* diamond cubic Si [Fd-3m], Ge on Si's site next to a vacancy of Si, net spin 0 μB at charge 0 and 1 μB at charge -1, in a metastable form at charge -1: HSE06 (remark: the spin is unsure; such values missed their lab check) relaxation energy (charge 0, from the geometry of charge -1) 0.19 eV, Huang Rhys factor (charge 0, from the geometry of charge -1) 14, effective phonon energy (charge 0, along the 0/-1 configuration coordinate) 14 meV, relaxation energy (charge -1, from the geometry of charge 0) 0.20 eV, Huang Rhys factor (charge -1, from the geometry of charge 0) 16, effective phonon energy (charge -1, along the 0/-1 configuration coordinate) 13 meV
* monoclinic HfO2 [P21/c], interstitial Rh, net spin 0 μB at charge +3 and 1 μB at charge +2: r²SCAN (remark: a lower electronic state was found; such values missed their lab check) relaxation energy (charge +3, from the geometry of charge +2) 1.33 eV, Huang Rhys factor (charge +3, from the geometry of charge +2) 36, effective phonon energy (charge +3, along the +3/+2 configuration coordinate) 32 meV, relaxation energy (charge +2, from the geometry of charge +3) 1.99 eV, Huang Rhys factor (charge +2, from the geometry of charge +3) 52, effective phonon energy (charge +2, along the +3/+2 configuration coordinate) 35 meV
* α-quartz SiO2, interstitial Si, total magnetization (μB): 0 for q = +2, 1 for q = +1, metastable minimum for q = +1: HISS (remark: such values missed their lab check) relaxation energy (charge +2, from the geometry of charge +1) 1.41 eV, relaxation energy (charge +1, from the geometry of charge +2) 2.07 eV
* beta-Si3N4, substitutional Nb impurity at the Si site, net spin moment: 1 μB for charge -2, 0 μB for charge -3: HSE06 (remark: one charge is never the lowest (negative U); such values missed their lab check) relaxation energy (charge -2, from the geometry of charge -3) 1.95 eV, relaxation energy (charge -3, from the geometry of charge -2) 0.95 eV
* 4H-SiC, Ir at an interstitial site, net spin moment: 0 μB for charge +3, 1 μB for charge +2: HSE06 (remark: one charge is never the lowest (negative U); such values missed their lab check) relaxation energy (charge +3, from the geometry of charge +2) 0.52 eV, Huang Rhys factor (charge +3, from the geometry of charge +2) 9.2, effective phonon energy (charge +3, along the +3/+2 configuration coordinate) 50 meV, relaxation energy (charge +2, from the geometry of charge +3) 0.35 eV, Huang Rhys factor (charge +2, from the geometry of charge +3) 7.2, effective phonon energy (charge +2, along the +3/+2 configuration coordinate) 41 meV
* InGaZnO4 [P2/m], Zn on In's site, with its cations ordered, on the In site with 6 O neighbours at a mean 2.19 Å, net spin 2 μB at charge +1 and 1 μB at charge 0: HSE06 (remark: from an extrapolated curve; such values missed their lab check) relaxation energy (charge +1, from the geometry of charge 0) 0.53 eV, Huang Rhys factor (charge +1, from the geometry of charge 0) 17
* hexagonal GaN, substitutional Co impurity at the Ga site, net spin moment: 4 μB for charge 0, 3 μB for charge -1: HISS (remark: such values missed their lab check) relaxation energy (charge 0, from the geometry of charge -1) 0.58 eV, Huang Rhys factor (charge 0, from the geometry of charge -1) 8.0, effective phonon energy (charge 0, along the 0/-1 configuration coordinate) 67 meV, relaxation energy (charge -1, from the geometry of charge 0) 0.58 eV, Huang Rhys factor (charge -1, from the geometry of charge 0) 8.3, effective phonon energy (charge -1, along the 0/-1 configuration coordinate) 65 meV
* α-Al2O3 [R-3c, No. 167], interstitial O, net spin moment: 0 μB for charge 0, 1 μB for charge -1: HSE06 (remark: one charge is never the lowest (negative U); such values missed their lab check) relaxation energy (charge 0, from the geometry of charge -1) 3.11 eV, Huang Rhys factor (charge 0, from the geometry of charge -1) 48, effective phonon energy (charge 0, along the 0/-1 configuration coordinate) 62 meV, effective phonon energy (charge -1, along the 0/-1 configuration coordinate) 65 meV, emission width at 0 K (hole capture at charge -1) 0.85 eV